At the HSE06 on r2SCAN geometries level, a Zn atom (neighbours O at 1.92, 1.93 and 1.96 Å; H at 1.70 Å; nearest metal Zn at 2.79 Å; 1.7 Å from the defect) at an O vacancy holding two H (charge +1; as two H on metals; the missing O was bonded to 1 Ga and 2 Zn; nearest metals Ga at 1.9 Å, Zn at 2.0 Å, Zn at 2.2 Å, Zn at 3.2 Å and Ga at 3.3 Å) in amorphous oxide with a metal composition of In:Ga:Zn = 1:1:2 (remark: a learned potential made the glass; the structure isn't a minimum in HSE06; this form is never the stable one in HSE06) shows a l = 0 component of the spin population in the atom's PAW augmentation sphere of -0.001 electrons, a p contribution to the atom's net spin in its projector augmented-wave (PAW) sphere of 0.034 electrons and a d spin density integrated over the atom's PAW sphere of 0.051 electrons.
According to HSE06 on r2SCAN geometries, an O atom (neighbours Ga at 1.84 Å (which has 3 O), Zn at 1.92 Å (4 O), In at 2.08 Å (5 O); 2.85 Å from the defect) at an O vacancy (charge +1; the missing O was bonded to 2 In and 1 Ga; nearest metals In at 1.8 Å, Ga at 2.0 Å, Zn at 3.0 Å, In at 3.1 Å and Ga at 3.4 Å) in low-density non-crystalline InGaZnO4 (mass density 4.75 g/cm³) (remark: a learned potential made the glass; this form is never the stable one in HSE06) has a l = 0 component of the spin population in the atom's PAW augmentation sphere of 0.004 electrons and a p contribution to the atom's net spin in its projector augmented-wave (PAW) sphere of 0.055 electrons.
According to LAK on r2SCAN geometries, a Ga atom (neighbours O at 1.84, 1.86 and 1.90 Å; nearest metal Ga at 2.91 Å; 1.82 Å from the defect) with the most spin in its sphere at an O vacancy (charge +1; the missing O was bonded to 3 Ga; nearest metals Ga at 1.8 Å, Ga at 1.8 Å, Ga at 2.0 Å, Ga at 3.3 Å and Ga at 3.5 Å) in amorphous In-Ga mixed oxide with a molar In-to-Ga ratio of 1:5 (remark: a learned potential made the glass; this form is never the stable one in HSE06) has a l = 0 component of the spin population in the atom's PAW augmentation sphere of 0.115 electrons, a p contribution to the atom's net spin in its projector augmented-wave (PAW) sphere of 0.110 electrons and a d spin density integrated over the atom's PAW sphere of 0.005 electrons.
According to r²SCAN, an In atom (neighbours O at 2.09, 2.11, 2.13, 2.16 and 2.27 Å; nearest metal Ga at 2.94 Å; 3.9 Å from the defect) at an O vacancy (charge +1; the missing O was bonded to 2 Ga and 1 Zn; nearest metals Ga at 1.5 Å, Ga at 1.6 Å, Zn at 3.0 Å, Zn at 3.1 Å and Zn at 3.5 Å) in amorphous oxide with a metal composition of In:Ga:Zn = 1:3:6 (remark: a learned potential made the glass; this form is never the stable one in HSE06) has a l = 0 component of the spin population in the atom's PAW augmentation sphere of 0.005 electrons, a p contribution to the atom's net spin in its projector augmented-wave (PAW) sphere of 0.002 electrons and a d spin density integrated over the atom's PAW sphere of 0.001 electrons.
According to HSE06 on r2SCAN geometries, an O atom (neighbours Ga at 1.86 Å (which has 4 O), Zn at 1.87 Å (4 O), In at 2.16 Å (5 O); 3.18 Å from the defect) at an O vacancy (charge +1; the missing O was bonded to 1 In and 2 Zn; nearest metals In at 2.0 Å, Zn at 2.1 Å, Zn at 2.2 Å, In at 3.3 Å and Ga at 3.5 Å) in amorphous oxide with a metal composition of In:Ga:Zn = 3:1:2 (remark: a learned potential made the glass; this form is never the stable one in HSE06) has a l = 0 component of the spin population in the atom's PAW augmentation sphere of 0.006 electrons and a p contribution to the atom's net spin in its projector augmented-wave (PAW) sphere of 0.076 electrons.
At the HSE06 on r2SCAN geometries level, an In atom (neighbours O at 2.06, 2.10, 2.10, 2.12 and 2.27 Å; nearest metal Zn at 2.99 Å; 5.24 Å from the defect) at an O vacancy (charge +1; the missing O was bonded to 2 Ga and 1 Zn; nearest metals Ga at 1.8 Å, Zn at 2.1 Å, Ga at 2.2 Å, Zn at 2.8 Å and Ga at 3.2 Å) in amorphous oxide with a metal composition of In:Ga:Zn = 2:3:1 (remark: a learned potential made the glass; it may ionize in a larger cell; this form is never the stable one in HSE06) shows a l = 0 component of the spin population in the atom's PAW augmentation sphere of 0.006 electrons, a p contribution to the atom's net spin in its projector augmented-wave (PAW) sphere of 0.003 electrons and a d spin density integrated over the atom's PAW sphere of 0.001 electrons.
At the r²SCAN level, a Ga atom (neighbours O at 1.85, 1.86, 1.89 and 1.89 Å; nearest metal Ga at 2.95 Å; 2.96 Å from the defect) at interstitial H (charge 0; as H on metal; nearest metals Ga at 1.8 Å, Ga at 1.9 Å, Ga at 2.4 Å, Ga at 2.9 Å and Ga at 3.0 Å) in glassy Ga2O3 (remark: a learned potential made the glass; the structure isn't a minimum in HSE06; this form is never the stable one in HSE06) shows a l = 0 component of the spin population in the atom's PAW augmentation sphere of 0.002 electrons, a p contribution to the atom's net spin in its projector augmented-wave (PAW) sphere of 0.003 electrons and a d spin density integrated over the atom's PAW sphere of 0.003 electrons.
At the LAK on r2SCAN geometries level, an O atom (neighbours Ga at 1.84 Å (which has 5 O), In at 2.08 Å (6 O), In at 2.25 Å (6 O); 2.83 Å from the defect) at interstitial H (charge 0; as H on metal; nearest metals In at 2.1 Å, Ga at 2.7 Å, In at 2.8 Å, In at 3.2 Å and Ga at 3.2 Å) in amorphous In-Ga mixed oxide with a molar In-to-Ga ratio of 2:1 (remark: a learned potential made the glass; the structure isn't a minimum in HSE06; this form is never the stable one in HSE06) shows a l = 0 component of the spin population in the atom's PAW augmentation sphere of 0.002 electrons and a p contribution to the atom's net spin in its projector augmented-wave (PAW) sphere of 0.036 electrons.